V₆FeIr [Pm3̄] was studied in DFT-r2SCAN, where its states at Fermi level with spin-orbit coupling equals 0.62 per eV per atom and its cohesive energy with spin-orbit coupling equals 5.17 eV/atom.

C14 Laves phase YRe₂ was studied in DFT-r2SCAN, where its states at Fermi level with spin-orbit coupling equals 0.69 per eV per atom.

HfSe [Pnma] was studied in DFT-r2SCAN, where its states at Fermi level with spin-orbit coupling equals 0.28 per eV per atom.

Within r2SCAN+rVV10, MnSeI [Pmmn] is found to have a states at Fermi level with spin-orbit coupling of 0.66 per eV per atom.

Na₂PuZrTe₄ [P2/m] was studied in r2SCAN+rVV10, where its states at Fermi level with spin-orbit coupling equals 0.50 per eV per atom.

Li₂PaTiSe₄ [P2/m] was studied in DFT-r2SCAN, where its states at Fermi level with spin-orbit coupling equals 0.04 per eV per atom.

Mn₂PtGa [P4/mmm] was studied in DFT-r2SCAN, where its states at Fermi level with spin-orbit coupling equals 0.40 per eV per atom.

Sr₂IrN [I4̄2d] was studied in r2SCAN+rVV10, where its states at Fermi level with spin-orbit coupling equals 0.46 per eV per atom.

Within r2SCAN+rVV10, Y₂BiTe [R3̄m] is found to have a states at Fermi level with spin-orbit coupling of 0.41 per eV per atom.

Within DFT-r2SCAN, Ti5Ta2Mo5 [C2/m] is found to have a states at Fermi level with spin-orbit coupling of 1.22 per eV per atom.

Within DFT-r2SCAN, IrSe2 [Pnma] is found to have a states at Fermi level with spin-orbit coupling of 0.27 per eV per atom.

Within r2SCAN+rVV10, BaPt₂BiSb [P2₁/m] is found to have a states at Fermi level with spin-orbit coupling of 0.49 per eV per atom.

Within DFT-r2SCAN, ZrRuRhPt [Pmmm] is found to have a states at Fermi level with spin-orbit coupling of 0.87 per eV per atom and a cohesive energy with spin-orbit coupling of 6.23 eV/atom.

Y₄AuC₂ [Cmcm] was studied in DFT-r2SCAN, where its states at Fermi level with spin-orbit coupling equals 0.48 per eV per atom.

Within DFT-r2SCAN, NbRhPtZn [I4̄m2] is found to have a states at Fermi level with spin-orbit coupling of 0.33 per eV per atom and a cohesive energy with spin-orbit coupling of 5.19 eV/atom.

Within DFT-r2SCAN, Hf₃NbC₂As₂ [P3m1] is found to have a states at Fermi level with spin-orbit coupling of 0.43 per eV per atom.